First-principles data

PBEsol on HSE06 geometries predicts that S_O-Ta_Hf in monoclinic HfO2 (charge 0, spin 1/2, on the O site with 3 Hf at a mean 2.08 Å, about C1 symmetry, nucleus: Hf with 7 O at 2.04 to 2.24 Å, 3.35 Å from the atom with the most spin) (remark: hardly checked against measurements for such a metal; the isotropic part lacks core polarization) has an isotropic hyperfine coupling constant of ¹⁷⁷Hf of 20.6 MHz and a ¹⁷⁷Hf dipolar HFC A_dip (A∥ = A_iso + 2A_dip) of -0.40 MHz.